Calculated properties

amorphous Al2O3 with a surface OH density of 7.2 nm⁻², surface Al atom (bonded to 5 O, and to N of the adsorbate; 1.9 Å below the adsorbate-free surface's top heavy atom) beside intact adsorbed MeNH2, coverage 0.90 per nm² by HSE06 ΔSCF on r2SCAN+rVV10 geometries (remark: one small patch, and a learned potential made the glass; the surface is metastable, as it has a lower form; its calibration, in a metal, may not carry over) => Al 2p3/2 core ionization energy (relative to the vacuum level of the surface with no adsorbate, calibrated using one experimental peak) 79.71 eV